Computed values

formula & case & method & remark & result \\
\hline
bare Si0.5Ge0.5(100), with buckled dimers (p(2×2)) & surface Si atom (bonded to Si and Ge, and to O of the adsorbate; 0.7 Å below the adsorbate-free surface's top heavy atom) beside adsorbed atomic O, coverage 0.82 per nm² & HSE06 ΔSCF on r2SCAN+rVV10 geometries & one random arrangement of the alloy; a bond of the surface opens; less sure, as electrons probably drifted into a level that the hole pulls down & Si 2p3/2 binding energy (referenced to the vacuum level of the adsorbate-free surface, calibrated to one measured line) 105.45 eV; ΔBE(Si 2p3/2) vs. the substrate peak 1.22 eV \\
bare Cu(111) surface & Si atom (in C3H9Si; bonded to 3 C, and to 3 Cu of the surface) of the adsorbed product of the step SiHMe3 → SiMe3* + H*, coverage 1.14 per nm² & r2SCAN ΔSCF on r2SCAN+rVV10 geometries & its lab check passed, but had no case like this; the product may have lower forms & Si 2p3/2 core-level binding energy relative to E_F (calibrated against one experimental peak) 99.51 eV \\
bare Co(0001) surface & Si atom (in SiH3; bonded to 3 H, and to 3 Co of the surface) of the adsorbed product of the step SiH3(NiPr2) → SiH3* + NiPr2*, coverage 1.19 per nm² & RPBE ΔSCF on r2SCAN+rVV10 geometries & its lab check passed, but had no case like this; the product may have lower forms & Si 2p3/2 core-level binding energy relative to E_F (calibrated against one experimental peak) 99.72 eV \\
amorphous HfO2 surface with F at an areal density of 6.7 atoms/nm² & Si atom (bonded to 2 N and 2 C) of intact adsorbed SiMe2(NMe2)2, coverage 0.84 per nm² & r2SCAN ΔSCF on r2SCAN+rVV10 geometries & its lab check passed, but had no case like this; one small patch, and a learned potential made the glass; the surface is metastable, as it has a lower form & Si 2p3/2 binding energy (referenced to the vacuum level of the adsorbate-free surface, calibrated to one measured line) 107.49 eV \\
hydroxylated monoclinic ZrO2(-111), with 2.3 terminal OH, 2.3 bridging OH and 2.3 H2O per nm² & Si atom (in SiH3; bonded to 3 H, and to O of the surface) of the adsorbed product of the step O-H* + SiH3(NiPr2) → O-SiH3* + HNiPr2, coverage 0.75 per nm² & HSE06 ΔSCF on r2SCAN+rVV10 geometries & its lab check passed, but had no case like this; the product may have lower forms & Si 2p3/2 binding energy (referenced to the vacuum level of the adsorbate-free surface, calibrated to one measured line) 106.12 eV \\
bare hexagonal La2O3(0001) & Si atom (bonded to N and 3 C) of intact adsorbed SiMe3(NMe2), coverage 0.83 per nm² & HSE06 ΔSCF on r2SCAN+rVV10 geometries & its lab check passed, but had no case like this; a little less sure, as it converged slowly & Si 2p3/2 binding energy (referenced to the vacuum level of the adsorbate-free surface, calibrated to one measured line) 105.62 eV \\
SiO2 (amorphous, dried, strained and exposed Si, free OH: 1.4/nm²) & surface Si atom (bonded to 4 O, and to N of the adsorbate; 1.4 Å below the adsorbate-free surface's top heavy atom) beside intact adsorbed Sn(NMe2)4, coverage 0.69 per nm² & r2SCAN ΔSCF on r2SCAN+rVV10 geometries & its lab check passed, but had no case like this; one small patch, and a learned potential made the glass; the surface is metastable, as it has a lower form & Si 2p3/2 binding energy (referenced to the vacuum level of the adsorbate-free surface, calibrated to one measured line) 109.03 eV; ΔBE(Si 2p3/2) vs. the substrate peak 0.22 eV; initial-state component of the Si 2p3/2 binding energy shift with respect to the substrate line 0.70 eV; final-state component of the Si 2p3/2 CLS (referenced to the substrate line) -0.48 eV \\
Si(100)-(2×1), with one F on each dimer atom & surface Si atom (bonded to F and 2 Si, and to F of the adsorbate; 1.5 Å below the adsorbate-free surface's top heavy atom) beside reacted hexafluorobutadiene (split into C4F5 (on Si) and F (on Si)), coverage 0.85 per nm² & r2SCAN ΔSCF on r2SCAN+rVV10 geometries & its lab check passed, but had no case like this; other products may be lower & Si 2p3/2 binding energy (referenced to the vacuum level of the adsorbate-free surface, calibrated to one measured line) 107.84 eV; ΔBE(Si 2p3/2) vs. the substrate peak 2.30 eV; initial-state component of the Si 2p3/2 binding energy shift with respect to the substrate line 1.38 eV; final-state component of the Si 2p3/2 CLS (referenced to the substrate line) 0.92 eV \\
bare (10-10)-oriented β-Si3N4 surface & surface Si atom (bonded to 3 N, and to O of the adsorbate; 0.4 Å above the adsorbate-free surface's top heavy atom; one of 2 alike) beside intact adsorbed O3, coverage 0.76 per nm² & r2SCAN ΔSCF on r2SCAN+rVV10 geometries & its lab check passed, but had no case like this; a bond of the surface opens & Si 2p3/2 binding energy (referenced to the vacuum level of the adsorbate-free surface, calibrated to one measured line) 107.74 eV; ΔBE(Si 2p3/2) vs. the substrate peak 0.35 eV; initial-state component of the Si 2p3/2 binding energy shift with respect to the substrate line 0.09 eV; final-state component of the Si 2p3/2 CLS (referenced to the substrate line) 0.26 eV \\
unterminated 4H-SiC(11-20) surface & surface Si atom (bonded to 3 C, and to N of the adsorbate; level with the adsorbate-free surface's top heavy atom) beside intact adsorbed pyridine, coverage 0.93 per nm² & HSE06 ΔSCF on r2SCAN+rVV10 geometries & - & Si 2p3/2 binding energy (referenced to the vacuum level of the adsorbate-free surface, calibrated to one measured line) 105.23 eV; ΔBE(Si 2p3/2) vs. the substrate peak -0.34 eV \\
clean NiSi(010) surface (indexed in Pnma with b as the shortest axis) & surface Si atom (bonded to 4 Ni and Si, and to Br of the adsorbate; 0.1 Å above the adsorbate-free surface's top heavy atom; one of 2 alike) beside reacted TiBr4 (split into Br3Ti (on Ni and Si) and Br (on Si)), coverage 0.89 per nm² & RPBE ΔSCF on r2SCAN+rVV10 geometries & its lab check passed, but had no case like this; the thin slab distorts; the surface is metastable, as it has a lower form; other products may be lower & Si 2p3/2 core-level binding energy relative to E_F (calibrated against one experimental peak) 99.88 eV; ΔBE(Si 2p3/2) vs. the substrate peak 0.20 eV \\